MACE-MPA-0+D3(BJ) (machine-learned potential) predicts that tetragonal Sn₃MgO₄ [P4mm] (remark: doubtful: the cell is unstable against strain in DFT) has a C44 of 7.90 GPa and a Hill-averaged Poisson ratio of 0.332.
r2SCAN+D3(BJ) gives monoclinic SnNbS₄ [P2/m] a crystal density of 4.314 g/cm3, an average nearest-neighbour interatomic distance of 2.494 Å, a lattice parameter a of 5.755 Å, a cell length b of 3.532 Å, a unit cell dimension c of 6.436 Å and an angle between the a and c axes of the conventional cell of 90.65 °.